DFT results

| formula | system | theory | remark | d_Y–N (4 nearest N) [Å] | spring constant along the Y–N axis for each of the 4 nearest N atoms [eV/Å²] |
|---|---|---|---|---|---|
| c-boron nitride | substitutional yttrium on the boron site (Y_{B}), neutral | PBEsol | from a small supercell, whose images affect the defect strongly | 1.96 | 26.7 |